HSE12+SOC run on CaRuBi2O8 (P2/m), neutral O vacancy defect (site 1 of 3), supercell of 24 atoms finished: D(E) averaged from about 0.4 eV below to about 0.4 eV above E_F = 0.179 states/eV per atom
r²SCAN run on Rb2LaBiSe4 (P2/m), neutral Rb vacancy defect (site 2 of 2), supercell of 32 atoms finished: theoretical largest energy gap near the Fermi level = 2.033 eV, theoretical gap between the highest occupied and lowest unoccupied levels = 0.000 eV
GGA-PBEsol run on Al2Cu (P2_1/m), (010) slab, 8.4 Å thin film (remark: doubtful) finished: D(E) averaged from about 0.2 eV below to about 0.2 eV above E_F = 0.304 states/eV per atom
HSE run on Mg3Y4Ru2 (P2/m), (110) surface, 6.8 Å film (remark: doubtful: it includes the strain energy of another functional's geometry) finished: E_surf = 1.08 J m⁻²
WC run on Al2BAs3 (Imm2), (010) slab, 22.8 Å thin film finished: electron affinity (EA) = 4.05 eV
rev-vdW-DF2 run on TiTa2Ru5Al2 (P4/mmm) finished: D(E) averaged from about 0.2 eV below to about 0.2 eV above E_F = 0.340 states/eV per atom
r2SCAN+D3(BJ)-ATM run on RbNbAsO5Cl (P4/nmm), (100) slab, 6.7 Å thin film finished: electron affinity (EA) = 3.36 eV
r2SCAN+D4+SOC run on Sr2BiF2 (I4/mmm), neutral Bi self-interstitial, supercell of 25 atoms finished: D(E) averaged from about 0.4 eV below to about 0.4 eV above E_F = 0.193 states/eV per atom
r²SCAN run on HgZn3Se3Te (P3m1), neutral Te vacancy defect, supercell of 32 atoms finished: average outward breathing displacement of the defect's nearest neighbours = -0.369 Å, largest host-atom relaxation distance = 0.712 Å
HSEsol run on Sr3AsSb (Pmmn), (100) surface, 7.1 Å film finished: electron affinity (EA) = 3.55 eV
r²SCAN run on NbAu4, (0001) slab, parent-cubic {111} orientation, thickness of about 12 Å, with replacement of the outermost gold by nickel (remark: doubtful) finished: net magnetization = 0.37 μ_B/atom
rMS-RPBEl run on Ba2Pd3Ga4Sn (C222) finished: D(E) averaged from about 0.4 eV below to about 0.4 eV above E_F = 0.535 states/eV per atom
GGA-PBEsol run on CuPt-ordered In2PAs (R3m), (11-20) surface, 4.2 Å film finished: valence band maximum below the vacuum level = 5.24 eV
HSE run on Y8GeAs4S3 (R-3m), Al dopant on an As site (site 2 of 2), on 1 of 8 sublattice sites finished: D(E) averaged from about 0.4 eV below to about 0.4 eV above E_F = 0.218 states/eV per atom
HSE12s run on BaMgGe (P2_13), (110) slab, 10.2 Å thin film finished: theoretical band gap = 0.49 eV
optB86b-vdW run on Sb4Te3 (C2/m), Mo substituting for Sb (site 4 of 4), 1 in 24 finished: cell spin magnetic moment = 2.972 Bohr magnetons, largest atomic spin magnetic moment = 2.174 Bohr magnetons
MACE-MPA-0 (machine-learned potential) run on Mg4SnGeO8 (F-43m) finished: isotropic shear modulus μ (Hill approximation) = 79.30 GPa, Young's modulus (Voigt–Reuss–Hill average) = 203.1 GPa, highest Gamma-point phonon wavenumber of the calculated cell = 727.0 cm-1, E_mix (ref. Mg2GeO4 and Mg2SnO4, both Fd-3m) = 8.499 meV per atom, polycrystalline Poisson's ratio ν (Hill average) = 0.281, longitudinal wave velocity of the polycrystalline aggregate = 7.647 km s⁻¹
MS-B86bl run on Mg2RuSn (P6_3/mmc), (0001) slab, 8.6 Å thin film finished: theoretical band gap = 0.00 eV
OFR2 run on FeCo4Al5 (P4/mmm) finished: D(E) averaged from about 0.2 eV below to about 0.2 eV above E_F = 0.422 states/eV per atom, spin polarization around the Fermi energy = -30.54 %, largest atomic spin magnetic moment = 0.340 Bohr magnetons
r²SCAN run on SnGe13 (Cm) finished: theoretical gap between the highest occupied and lowest unoccupied levels = 0.000 eV
GGA-PBEsol run on MoAlSb, (100) slab, thickness ≈ 9 Å, Ga substituted for the outermost Al finished: mean distance to the closest neighbouring atom = 2.725 Å, vertical distance between the top and bottom atoms = 7.139 Å, distance from a substituent to the closest unsubstituted atom of the slab = 2.794 Å
GGA-PBEsol run on Ba4HfSnRu2O12 (R-3m) finished: ΔE_f = -2.37 eV/atom
GGA-PBEsol run on rock-salt YBi (Fm-3m) finished: longitudinal wave velocity of the polycrystalline aggregate = 3.592 km s⁻¹, S-wave velocity of the polycrystalline material = 2.048 km s⁻¹, Debye temperature from elastic constants = 217.2 K
optPBE-vdW run on elpasolite K2NaFeF6, neutral Na vacancy defect, supercell of 40 atoms finished: cell spin magnetic moment = 19 Bohr magnetons, largest atomic spin magnetic moment = 4.136 Bohr magnetons